Ca$_3$Pt$_4$Si$_2$(010) surface in No. 12, 4.2 Å thick layer / optB88-vdW / DOS within ~0.2 eV of E$_F$: 0.473 states/eV per atom
Nb$_3$V$_2$Tl in No. 65 / DFT-HSE06 / calculated bandgap energy: 0.00 eV
double perovskite Cs2NaSbCl6 in No. 225 / DD-r2SCANH / calculated widest band gap in the vicinity of the Fermi level: 5.504 eV / calculated electronic gap between occupied and empty levels: 5.504 eV
Li$_2$PdBr$_6$ in No. 162, point defect V$_\text{Br}^{0}$, 27 atoms per supercell / PBEsol+SOC / total spin moment per cell: 0.992 μB / maximum site-projected spin moment: 0.395 μB / magnitude of the largest atomic orbital magnetic moment: 0.065 μB
ZrNb$_3$CN$_3$(11-20) surface in No. 156, 6.1 Å thick layer / DFT-PBEsol / DOS within ~0.2 eV of E$_F$: 0.635 states/eV per atom
KAsSe$_2$ in No. 9, point defect Cl$_\text{Se}$ (site 2 of 4), on 1 of 16 sublattice sites / DFT-PBEsol (remark: doubtful: the result may have an error that comes from the set-up or the analysis) / average distance from the dopant site to its 2 nearest neighbors: 2.756 angstrom
CuAgSb$_2$ in No. 6 / RPA@r2SCAN (remark: doubtful: it includes the strain energy of another functional's geometry) / mixing energy relative to AgSb and CuSb in the Cmcm structure: 27.60 meV atom⁻¹
Be$_2$Hf(11-20) surface in No. 191, 7.5 Å thick layer / r2SCAN+SOC (remark: doubtful: it includes the strain energy of another functional's geometry) / surface energy per unit area: 2.74 J/m²
WMoS$_2$Te$_2$ in No. 160, point defect Bi$_\text{Mo}$, on 1 of 4 sublattice sites / DFT-PBEsol (remark: doubtful: it includes the strain energy of another functional's geometry) / substitution energy: 4.21 eV
Ru$_2$PtNi(11-20) surface in No. 160, 4.0 Å thick layer / SOGGA / vacuum work function: 4.69 eV
Ag6InSb in I4/mmm / DFT-r2SCAN / ΔE$_f$: 0.04 eV/atom
Zr$_2$RuGa$_3$ in No. 194, point defect V$_\text{Ru}^{0}$, 36 atoms per supercell / DFT-HSE06 / DOS within ~0.4 eV of E$_F$: 0.532 states/eV per atom